DFT (r2SCAN) run on ordered Sn0.75Si0.25O2 (Cmmm), neutral interstitial Li atom, calculated in a cell of 24 atoms finished: calculated largest spacing between adjacent energy levels near the Fermi level = 2.158 eV, calculated highest occupied to lowest unoccupied eigenvalue gap = 0.000 eV
DFT-LDA run on ordered Ge0.375Si0.625 (Amm2) finished: calculated largest spacing between adjacent energy levels near the Fermi level = 0.352 eV, calculated highest occupied to lowest unoccupied eigenvalue gap = 0.352 eV